Pt3Mg3Ge (R-3m, rhombohedral)
functional: optB86b-vdW
volume: 17.3 Å³ per atom

LiRu2W (Fm-3m, cubic)
functional: DFT (r2SCAN)
volume: 13.5 Å³ per atom